DFT results

an O vacancy with added H near the interface of amorphous HfO2 on amorphous SiO2 (model 2), 0.3 Å into the amorphous HfO2 from interface 1
functional: HSE06 hybrid DFT
remark: one site in one model; the passivant doesn't stay bonded at the defect; an unsure charge correction; this method missed its lab check
thermodynamic transition level ε(+3/+1) relative to the valence band maximum of amorphous HfO2: 2.76 eV

O_i point defect near the interface of a-HfO2 on a-Al2O3, a-HfO2 side, 4.4 Å from interface 2, nearest neighbors 1 Hf and 2 O (q = +2), 3 Hf (q = -2)
functional: HSE06 hybrid DFT
remark: one site in one model; a metastable level; not converged with the cell's size; this method missed its lab check
thermodynamic transition level ε(0/-1) relative to the valence band maximum of amorphous HfO2: 1.90 eV
Ec − E(0/-1), amorphous HfO2: 3.66 eV
thermodynamic transition level ε(0/-1) relative to the valence band maximum of amorphous Al2O3: 1.64 eV
Ec − E(0/-1), amorphous Al2O3: 3.80 eV